Within PET-OMat-S (machine-learned potential), the Si(Al) defect in ordered Ga₁.₅Al₀.₅O₃ (R3, no. 146) (substitution level 1/4) is found to have an energy of substitution of 2.13 eV.

SnInCu₂Au₂ (I4mm, no. 107) was studied in PBEsol, where its cell volume per atom equals 17.6 Å^3/atom.

The neutral Hᵢ defect in AlSc (R3̄m, no. 166) (32-atom supercell at +4.5% equibiaxial strain parallel to (111), Sc-rich growth conditions) was studied in r²SCAN, where its E_form equals 0.10 eV.

The (110) surface of Heusler LiAg2In (Fm-3m) (9.4 Å film) was studied in r²SCAN, where its density of states within about 0.2 eV of the Fermi energy equals 0.310 states/eV per atom.

Within PBE, the CrCuAsBr (112̄0) surface (R3m, no. 160) (film thickness 7.4 Å) is found to have a specific surface energy of 0.07 J/m².

Within PET-OMat-S (machine-learned potential), Y₄As₂S₃ (P6̄m2, no. 187) is found to have an E_f of -1.61 eV per atom.

The C(N) defect (site 2 of 7) in Al₄B₄N₇As (Pm, no. 6) (7.14% C-doped) was studied in r2SCAN+rVV10, where its a equals 7.128 Å, its b equals 2.835 Å, its c lattice constant equals 9.893 Å, its average distance from the impurity site to its closest neighbour equals 1.475 Å and its change in cell volume per atom equals 1.556 %.

Se substituting for N (next to 3 Si) in Ge3Si3N8 (R3) (1 in 16) was studied in PBEsol (remark: doubtful), where its energy of substitution equals 4.58 eV.

Within r²SCAN, the (110) surface of SiO2 (C2221) (8.8 Å film) is found to have an average nearest-neighbor distance of 1.591 Å, a film thickness t from the outermost nuclear positions of 6.434 Å and a min. internuclear distance of 1.528 Å.

A neutral Hf-on-Zr antisite (site 3 of 3) in Hf2Zr3MoN6 (Pm) (24-atom cell) was studied in PBEsol, where its mean outward NN displacement Δr around the defect equals -0.021 Å and its largest displacement of a host atom equals 0.022 Å.

Cu3Au-type MnNi₃ was studied in revPBE, where its density of states within about 0.2 eV of the Fermi energy equals 1.035 states/eV per atom, its electron spin polarization in an energy window around EF equals 10.46 % and its maximum atom-resolved spin moment equals 3.021 μB. Experimentally, it has an ordered moment of 3.2 μB (for Mn, ordered alloy).

Within PET-OMat-S+D3(BJ) (machine-learned potential), BiSb₇Te₁₂ (R3m, no. 160) is found to have a transverse wave speed cT in a polycrystalline solid of 1.524 km s⁻¹ and a Debye temperature from elastic constants of 158.6 K.

NiCoPd (P3m1, no. 156) was studied in PBEsol, where its electron spin polarization in an energy window around EF equals -67.91 % and its maximum atom-resolved spin moment equals 1.907 μB.

the Mo₅Nb (010) surface (Cmmm, no. 65) (film thickness 20.0 Å) was studied in LDA, where its density of states within about 0.2 eV of the Fermi energy equals 0.655 states/eV per atom.

Within PET-OMAD-S (machine-learned potential), the Ag(Pb) defect in Pb₃La₄ (I4̄3d, no. 220) (substitution level 1/12) is found to have an energy of substitution of 0.65 eV.

The (001) surface of eta-AuSn4 (Ccce) (13.0 Å film) was studied in PBE, where its density of states within about 0.2 eV of the Fermi energy equals 0.454 states/eV per atom.